Computed values

With RPBE ΔSCF on r²SCAN+rVV10 geometries, we obtain for a surface Ir atom (bonded to 9 Ir, and to C of the adsorbate; 1.1 Å below the adsorbate-free surface's top heavy atom) beside intact adsorbed RuCp2 on Ir(111), with a quarter layer of O in fcc hollows (2×2) (coverage 0.98 per nm²) (remark: its lab check passed, but had no case like this; partly dissociated, with a bond stretched by over 18%) an Ir 4f7/2 core-electron binding energy (CEBE) from EF on a scale anchored to one measured line of 60.49 eV and an Ir 4f7/2 BE shift from the substrate signal of -0.32 eV.